Simulation summary

With PBEsol (partly with r²SCAN force constants) + T-matrix, we obtain for Al on C's site in 4H-SiC (space group P63mc) (4H polytype, hexagonal (h) C site, charge +1, 2 unpaired electrons) (remark: not checked against measurements; the defect's scattering is probably a little low; a weak resonance can come from the cell's size; leaves out scattering by the defect's spin or reorientation; from a small supercell, whose images affect the defect strongly; sensitive to a small gap between the defect's levels) a frequency of resonant phonon scattering of 4.2 THz.